DFT results

[PBEsol] monoclinic K3SbO4 [P2/c]: cell volume per atom = 16.2 A^3/atom